CaIn₂O₆Si in Cc / DFT-r2SCAN / electron effective mass 0.37 m₀
C₆VZr₅ in C2/m / DFT-r2SCAN (remark: doubtful: two programs disagree under PBEsol) / n(589 nm) 3.732 / extinction coefficient k at 589 nm 2.229 / extinction coefficient k at 193 nm 2.050
Pb₅Se₆Sr in C2/m / PET-OMat-S (machine-learned potential) (remark: without LO-TO splitting) / highest optical phonon frequency at Γ 141 cm⁻¹
Na4SrCSe in P-6m2 / DFT-r2SCAN / density of electronic states g(E) within roughly 0.2 eV on either side of the Fermi level 0.187 states/eV per atom